{"compound": "reaction CH3OH* → CH3* + OH* on Al-terminated D0₂₃-ZrAl3(110)", "method": "rev-vdW-DF2", "remark": "a lower path, on which other bonds change too, may exist", "transition-state C–O bond length for the bond being broken [Å]": 2.15, "imaginary frequency of the transition state (magnitude, rigid slab) [cm⁻¹]": 400, "q_ads(TS), net Bader charge [e]": -0.62, "ZPE(TS) − ZPE(reactant state) [eV]": -0.14}
{"compound": "the reaction HCHO* → CH2* + O* on Rh(111) precovered with 1.9 (MeCp) per nm²", "system": "1.57 nm² cell", "method": "rev-vdW-DF2", "transition-state C–O bond length for the bond being broken [Å]": 2.08, "imaginary frequency of the transition state (magnitude, rigid slab) [cm⁻¹]": 407, "q_ads(TS), net Bader charge [e]": -0.76, "ZPE(TS) − ZPE(reactant state) [eV]": -0.08}